Simulation summary

r²SCAN gives ScNi<sub>2</sub>Sb (#194) a ρ × λ (worst axis) of 23.1 ×10⁻¹⁶ Ω m².

r²SCAN predicts that La<sub>3</sub>RuAl (#2) has a ρ × λ (worst axis) of 48.9 ×10⁻¹⁶ Ω m².

r²SCAN predicts that V<sub>12</sub>ZnGa<sub>3</sub> (#47) has a ρ × λ (worst axis) of 14.4 ×10⁻¹⁶ Ω m² and a spin polarization of the current of -13 %.

r2SCAN+rVV10 predicts that C<sub>12</sub>H<sub>11</sub>N<sub>3</sub>O<sub>5</sub> (#4) has a m<sub>e</sub>*[010] of 13 m_e and an effective mass of electrons at an angle of 2° to the crystallographic a axis of 14 m_e.

r²SCAN predicts that KNaWO<sub>2</sub>F<sub>4</sub> (#129) has a linear pressure coefficient of E<sub>g</sub> of -7.9 meV/GPa, a theoretical band gap volume deformation potential of 0.26 eV, a theoretical direct band gap deformation potential ∂E<sub>g</sub>,dir/∂ln V of 0.26 eV and a bulk modulus of 32.4 GPa.

r²SCAN predicts that KDyMo2O8 (Pbcn) has a V<sub>zz</sub>(K) of 1.39 ×10²¹ V/m², an EFG asymmetry parameter η at the K site of 0.47, a K quadrupolar coupling constant C<sub>Q</sub> (absolute value) of 2.03 MHz, a highest ν<sub>NQR</sub>(K) of 1.05 MHz, a V<sub>zz</sub>(Mo) of -8.69 ×10²¹ V/m² and an EFG asymmetry parameter η at the Mo site of 0.41.

r2SCAN+rVV10 predicts that SrGeS<sub>3</sub> (#12) has a shear modulus μ of 20.5 GPa, an E-modulus of 52.8 GPa, a Poisson ratio of 0.29, a mass per unit volume of 3.54 g/cm3, a bulk modulus of 39.3 GPa and an A^U of 0.91.

r²SCAN gives Ca<sub>3</sub>Ni<sub>7</sub>Pt<sub>2</sub> (#166) an avg. Bader charge (Ca) of 1.32 e, an avg. Bader charge (Ni) of -0.34 e and an avg. Bader charge (Pt) of -0.78 e.

r2SCAN+rVV10 gives C<sub>30</sub>H<sub>20</sub>Cu<sub>4</sub>N<sub>2</sub>O<sub>16</sub> (#2) an avg. Bader charge (N) of -1.31 e, an avg. Bader charge (H) of 0.15 e, an avg. Bader charge (Cu) of 1.26 e, an avg. Bader charge (C) of 0.47 e and an avg. Bader charge (O) of -1.23 e.

r²SCAN predicts that La2Ni3 (Immm) has an E<sub>f</sub> of -0.27 eV/atom.

r2SCAN+U predicts that CrVWO<sub>6</sub> (#163) has an average spin moment m<sub>s</sub> per Cr site including the moments it induces of 3 Bohr magnetons and an average spin moment m<sub>s</sub> per V site including the moments it induces of 2 Bohr magnetons.

r2SCAN+rVV10 predicts that Cs<sub>5</sub>Am<sub>2</sub>S<sub>4</sub>ICl<sub>8</sub> (#71) has a hole mass along the a-axis of 9.6 m_e.

r²SCAN predicts that Mg<sub>3</sub>Pd<sub>2</sub>AuIn<sub>3</sub> (#189) has a L* of 84, a CIE a* of 2, a yellowness (b*) of 2 and a metric chroma C*<sub>ab</sub> of 3.

r²SCAN predicts that MgTiNi2 (P4/mmm) has a L* of 73, a CIE a* of -1, a yellowness (b*) of -2 and a metric chroma C*<sub>ab</sub> of 2.

r2SCAN+U gives CaEu<sub>3</sub>V<sub>4</sub>O<sub>12</sub> (#6) an average Bader volume of Ca of 11.5 Å³, an average Bader volume of Eu of 15.2 Å³, an average Bader volume of V of 7.0 Å³ and an average Bader volume of O of 11.7 Å³.

r2SCAN + spin-orbit coupling predicts that RaSrS<sub>2</sub> (#166) has a spin-orbit split-off energy of 0.18 eV, a SOC-induced valence-band spin splitting of 0.00 meV, a linear spin-splitting coefficient for holes of 0.00 eV Å, a conduction-band spin splitting of 0.00 meV and a spin-splitting parameter α of the conduction band of 0.00 eV Å.